According to r2SCAN meta-GGA, an O atom (bonded to 2 In and 1 Ga; 2.63 Å from the defect) at an O vacancy (charge 0; the missing O was bonded to 1 In and 2 Ga; nearest metals Ga at 1.4 Å, Ga at 1.5 Å, In at 2.3 Å, In at 3.3 Å and In at 3.7 Å) in a-InGaZnO4 obtained at a quenching rate of 270 K ps⁻¹ (remark: not checked against measurements; a learned potential made the glass; includes a lasting rearrangement of the glass; with the core hole its sign may differ) has an O 1s BE shift (initial state only) vs. mean O BE of the defect-free film of 0.61 eV and an initial-state O 1s core-level binding energy shift relative to the same atom in the defect-free structure of 0.56 eV.